Within r2SCAN meta-GGA, Ba2Ca3Zn2 (Cmmm) is found to have a Ba 5d partial density of states at the Fermi level per eV per Ba atom of 1.13, a Ca 3d partial density of states at the Fermi level per eV per Ca atom of 0.80 and a Zn 3d partial density of states at the Fermi level per eV per Zn atom of 0.006.
Co1 Ge2 Ir1 Sr1 (I-4m2) was studied in r2SCAN meta-GGA, where its Sr 4d partial density of states at the Fermi level per eV per Sr atom equals 0.18, its Co 3d partial density of states at the Fermi level per eV per Co atom equals 0.47, its Ir 5d partial density of states at the Fermi level per eV per Ir atom equals 0.24, its Ge 4s partial density of states at the Fermi level per eV per Ge atom equals 0.030 and its Ge 4p partial density of states at the Fermi level per eV per Ge atom equals 0.17.
Within r2SCAN meta-GGA, NbPtGa (P-6m2) is found to have a Nb 4d partial density of states at the Fermi level per eV per Nb atom of 0.79, a Pt 5d partial density of states at the Fermi level per eV per Pt atom of 0.42, a Ga 4s partial density of states at the Fermi level per eV per Ga atom of 0.062 and a Ga 4p partial density of states at the Fermi level per eV per Ga atom of 0.23.
Within r2SCAN meta-GGA, Ca5 Ge2 Pt1 (I4/mcm) is found to have a Ca 3d partial density of states at the Fermi level per eV per Ca atom of 0.24, a Pt 5d partial density of states at the Fermi level per eV per Pt atom of 0.037, a Ge 4s partial density of states at the Fermi level per eV per Ge atom of 0.007 and a Ge 4p partial density of states at the Fermi level per eV per Ge atom of 0.18.
Hf2Nb2Al3 (P6/mmm) was studied in r2SCAN meta-GGA, where its Hf 5d partial density of states at the Fermi level per eV per Hf atom equals 0.60, its Nb 4d partial density of states at the Fermi level per eV per Nb atom equals 0.62 and its Al 3p partial density of states at the Fermi level per eV per Al atom equals 0.11.
Within r2SCAN meta-GGA, Mo2 Nb1 Ta1 (F-43m) is found to have a Ta 5d partial density of states at the Fermi level per eV per Ta atom of 0.59, a Nb 4d partial density of states at the Fermi level per eV per Nb atom of 0.63 and a Mo 4d partial density of states at the Fermi level per eV per Mo atom of 0.45.
Within r2SCAN+rVV10, GeSb4Se4 (P-3m1) is found to have a Ge 4s partial density of states at the Fermi level per eV per Ge atom of 0.001, a Ge 4p partial density of states at the Fermi level per eV per Ge atom of 0.021, a Sb 5s partial density of states at the Fermi level per eV per Sb atom of 0.002, a Sb 5p partial density of states at the Fermi level per eV per Sb atom of 0.016 and a Se 4p partial density of states at the Fermi level per eV per Se atom of 0.005.
Within r2SCAN meta-GGA, Au5 In1 Pd6 (Cmmm) is found to have a Pd 4d partial density of states at the Fermi level per eV per Pd atom of 0.24, an Au 5d partial density of states at the Fermi level per eV per Au atom of 0.12, an In 5s partial density of states at the Fermi level per eV per In atom of 0.10 and an In 5p partial density of states at the Fermi level per eV per In atom of 0.23.
Within r2SCAN meta-GGA, Ga4 Pd2 Sr3 (C2/m) is found to have a Sr 4d partial density of states at the Fermi level per eV per Sr atom of 0.40, a Pd 4d partial density of states at the Fermi level per eV per Pd atom of 0.22, a Ga 4s partial density of states at the Fermi level per eV per Ga atom of 0.039 and a Ga 4p partial density of states at the Fermi level per eV per Ga atom of 0.73.
Lu7 Pd2 Te2 (Imm2) was studied in r2SCAN meta-GGA, where its Lu 5d partial density of states at the Fermi level per eV per Lu atom equals 1.00, its Lu 4f partial density of states at the Fermi level per eV per Lu atom equals 0.002, its Pd 4d partial density of states at the Fermi level per eV per Pd atom equals 0.13, its Te 5s partial density of states at the Fermi level per eV per Te atom equals 0.009 and its Te 5p partial density of states at the Fermi level per eV per Te atom equals 0.049.
Within r2SCAN meta-GGA, In2 Pt1 Sr8 (C2/m) is found to have a Sr 4d partial density of states at the Fermi level per eV per Sr atom of 0.62, a Pt 5d partial density of states at the Fermi level per eV per Pt atom of 0.092, an In 5s partial density of states at the Fermi level per eV per In atom of 0.019 and an In 5p partial density of states at the Fermi level per eV per In atom of 0.72.
Within r2SCAN meta-GGA, Ni3Zn5 (Cmmm) is found to have a Ni 3d partial density of states at the Fermi level per eV per Ni atom of 0.59 and a Zn 3d partial density of states at the Fermi level per eV per Zn atom of 0.009.
Rh1 Sc3 Zn1 (Cmcm) was studied in r2SCAN meta-GGA, where its Sc 3d partial density of states at the Fermi level per eV per Sc atom equals 0.75, its Rh 4d partial density of states at the Fermi level per eV per Rh atom equals 0.35 and its Zn 3d partial density of states at the Fermi level per eV per Zn atom equals 0.014.
Ba3TiIr2O9 (P63/mmc) was studied in r2SCAN meta-GGA, where its Ba 5d partial density of states at the Fermi level per eV per Ba atom equals 0.037, its Ti 3d partial density of states at the Fermi level per eV per Ti atom equals 0.082, its Ir 5d partial density of states at the Fermi level per eV per Ir atom equals 1.02 and its O 2p partial density of states at the Fermi level per eV per O atom equals 0.17.
Within r2SCAN meta-GGA, Al2 Ga9 In3 (Immm) is found to have an In 5s partial density of states at the Fermi level per eV per In atom of 0.12, an In 5p partial density of states at the Fermi level per eV per In atom of 0.22, a Ga 4s partial density of states at the Fermi level per eV per Ga atom of 0.088, a Ga 4p partial density of states at the Fermi level per eV per Ga atom of 0.24 and an Al 3p partial density of states at the Fermi level per eV per Al atom of 0.19.
B4 Zr3 (Immm) was studied in r2SCAN meta-GGA, where its Zr 4d partial density of states at the Fermi level per eV per Zr atom equals 0.73 and its B 2p partial density of states at the Fermi level per eV per B atom equals 0.12.
Within r2SCAN+rVV10, Ag1 Ge2 Te4 (P-42m) is found to have an Ag 4d partial density of states at the Fermi level per eV per Ag atom of 0.070, a Ge 4s partial density of states at the Fermi level per eV per Ge atom of 0.28, a Ge 4p partial density of states at the Fermi level per eV per Ge atom of 0.16, a Te 5s partial density of states at the Fermi level per eV per Te atom of 0.026 and a Te 5p partial density of states at the Fermi level per eV per Te atom of 0.44.
Within r2SCAN meta-GGA, Y2CuAl (Amm2) is found to have an Y 4d partial density of states at the Fermi level per eV per Y atom of 1.11, a Cu 3d partial density of states at the Fermi level per eV per Cu atom of 0.11 and an Al 3p partial density of states at the Fermi level per eV per Al atom of 0.60.
Within r2SCAN meta-GGA, Al1 Ni1 Zn1 Zr1 (F-43m) is found to have a Zr 4d partial density of states at the Fermi level per eV per Zr atom of 0.55, a Ni 3d partial density of states at the Fermi level per eV per Ni atom of 0.45, a Zn 3d partial density of states at the Fermi level per eV per Zn atom of 0.008 and an Al 3p partial density of states at the Fermi level per eV per Al atom of 0.21.
Hf5Fe4Co (P4/mmm) was studied in r2SCAN meta-GGA, where its Hf 5d partial density of states at the Fermi level per eV per Hf atom equals 0.28, its Fe 3d partial density of states at the Fermi level per eV per Fe atom equals 0.30 and its Co 3d partial density of states at the Fermi level per eV per Co atom equals 0.29.
Within r2SCAN meta-GGA, Ba1 Cu9 Sn4 (I4/mcm) is found to have a Ba 5d partial density of states at the Fermi level per eV per Ba atom of 0.37, a Cu 3d partial density of states at the Fermi level per eV per Cu atom of 0.052, a Sn 5s partial density of states at the Fermi level per eV per Sn atom of 0.019 and a Sn 5p partial density of states at the Fermi level per eV per Sn atom of 0.22.
Within r2SCAN meta-GGA, Au6 Sc1 Ti1 (Pmm2) is found to have a Sc 3d partial density of states at the Fermi level per eV per Sc atom of 0.45, a Ti 3d partial density of states at the Fermi level per eV per Ti atom of 0.98 and an Au 5d partial density of states at the Fermi level per eV per Au atom of 0.058.
Ge1 Sc8 Se3 Te4 (R-3m) was studied in r2SCAN meta-GGA, where its Sc 3d partial density of states at the Fermi level per eV per Sc atom equals 0.92, its Ge 4s partial density of states at the Fermi level per eV per Ge atom equals 0.006, its Ge 4p partial density of states at the Fermi level per eV per Ge atom equals 0.063, its Te 5s partial density of states at the Fermi level per eV per Te atom equals 0.004, its Te 5p partial density of states at the Fermi level per eV per Te atom equals 0.074 and its Se 4p partial density of states at the Fermi level per eV per Se atom equals 0.037.
Within r2SCAN meta-GGA, Cr1 Rh5 Zn2 (I4/mmm) is found to have a Cr 3d partial density of states at the Fermi level per eV per Cr atom of 0.97, a Rh 4d partial density of states at the Fermi level per eV per Rh atom of 0.70 and a Zn 3d partial density of states at the Fermi level per eV per Zn atom of 0.016.